formula & space group & method & formation energy [eV per atom] \\
\hline
Pb$_6$SiO$_8$ & F$\bar{4}$3m & DFT (PBEsol) & -1.5 \\